optB88-vdW//rev-vdW-DF2 run on splitting of chemisorbed HCl into chlorine and hydrogen adatoms on Mo(110) pre-covered by chlorine at 8.0 atoms/nm², 1.12 nm² cell (remark: the same calculation in rev-vdW-DF2 missed its lab check on clean surfaces' barriers; the layer rearranges into a higher form than its reference, and a lower one may exist; the saddle is mainly another motion than the bond's breaking) finished: activation barrier relative to the adsorbed reactant = 0.40 eV, Ea,rev (from separately adsorbed products) = 1.65 eV
RPBE//rev-vdW-DF2 run on *CH₃CNHC → *CH₃CNC + *H over Ru(0001) finished: activation barrier relative to the adsorbed reactant = 1.13 eV
optB88-vdW//rev-vdW-DF2 run on reaction Rh(acac)(cod)* → Rh(CH3C(O)CHC(CH2)O)(cod)* + H* on Rh(111) precovered with 2.5 CH3 per nm², 1.57 nm² cell, acac: acetylacetonate, cod: 1,5-cyclooctadiene (remark: the same calculation in rev-vdW-DF2 missed its lab check on clean surfaces' barriers; the layer rearranges into a higher form than its reference, and a lower one may exist; the search may have missed a lower arrangement of the layer) finished: activation barrier relative to the adsorbed reactant = 0.59 eV
rev-vdW-DF2 run on the reaction CH3N(CH3)CH2CN(CH2)CH3* → CH3N(CH2)CCH2* + N(CH3)2* on Si-terminated NiSi2(111) (remark: this method missed its lab check) finished: activation barrier relative to the adsorbed reactant = 0.62 eV
optB88-vdW//rev-vdW-DF2 run on ZnCl* → Zn* + Cl* on Ir(111) (remark: the same calculation in rev-vdW-DF2 missed its lab check) finished: activation barrier relative to the adsorbed reactant = 0.50 eV
RPBE//rev-vdW-DF2 run on *CHNH₂ → *CHNH + *H over Cu(111) finished: activation barrier relative to the adsorbed reactant = 1.15 eV
r2SCAN+rVV10//rev-vdW-DF2 run on *CH₂CH → *CH₂C + *H on RuAl(100) (Al-terminated) (remark: the same calculation in rev-vdW-DF2 missed its lab check) finished: activation barrier relative to the adsorbed reactant = 1.02 eV
RPBE//rev-vdW-DF2 run on NH* → H* + N* on hexagonal MoSi₂(101̄1) (Si-terminated) finished: activation barrier relative to the adsorbed reactant = 1.41 eV
optB88-vdW//rev-vdW-DF2 run on the reaction Ni(CH2CHCH2)2* → Ni(CH2CHCH2)(CH2CHCH)* + H* on Al/Ni-terminated NiAl(110) (remark: the same calculation in rev-vdW-DF2 missed its lab check) finished: activation barrier relative to the adsorbed reactant = 0.77 eV, transition-state energy relative to the gas-phase reactant = -0.22 eV
rev-vdW-DF2 run on the reaction WOCl2* → WOCl* + Cl* on Si-terminated tetragonal WSi2(112) (remark: this method missed its lab check) finished: activation barrier relative to the adsorbed reactant = 0.10 eV
RPBE//rev-vdW-DF2 run on reaction NiO(dmap)* → Ni(dmap)* + O* on Ni(111), dmap: 1-dimethylamino-2-propoxide finished: activation barrier relative to the adsorbed reactant = 0.22 eV
rev-vdW-DF2 run on reaction Ti(C6H6)* → Ti* + C6H6* on Si-terminated C54-TiSi2(111) (remark: this method missed its lab check; only an estimate, as no saddle converged) finished: activation barrier relative to the adsorbed reactant = 1.53 eV